Computed values

[TM] In6GaPAs6 (Imm2), neutral Ga-on-As antisite (site 4 of 6), 28-atom cell, from the pure elements (remark: doubtful: it includes the strain energy of another functional's geometry): energy of formation = 1.92 eV
[r2SCAN+D4] In₇GaP₇Sb (Cm), neutral gallium-on-indium antisite (GaIn) (site 4 of 7), supercell size: 32 atoms, reference: pure elements (remark: doubtful: it includes the strain energy of another functional's geometry): energy of formation = -0.30 eV
[PBEsol] Hf₂Pt₂InSb (Fdd2), neutral indium vacancy (VIn), supercell size: 24 atoms, reference: pure elements: energy of formation = 3.86 eV
[MACE-MPA-0 (machine-learned potential)] Sc₄CdZnO₈ (F4̄3m), neutral zinc-on-scandium antisite (ZnSc), supercell size: 28 atoms, reference: pure elements: energy of formation = 6.26 eV
[SCAN] MgYNiCu (F4̄3m), neutral magnesium-on-copper antisite (MgCu), supercell size: 32 atoms, reference: pure elements (remark: doubtful: it includes the strain energy of another functional's geometry): energy of formation = 0.63 eV
[MS-B86bl] SnHfNb2S8 (P2/m), neutral Sn-on-Nb antisite (site 1 of 2), 24-atom cell, from the pure elements (remark: doubtful: it includes the strain energy of another functional's geometry): energy of formation = 1.97 eV
[rVV10] Mo₂V₂S₃Te₅ (P3m1), neutral sulfur vacancy (Vac_S) (site 2 of 3), supercell size: 36 atoms, reference: pure elements: energy of formation = 1.71 eV
[TM] GaAl₃N₄ (P4̄m2), neutral aluminum vacancy (VAl) (site 1 of 2), supercell size: 32 atoms, reference: pure elements (remark: doubtful: it includes the strain energy of another functional's geometry): energy of formation = 8.95 eV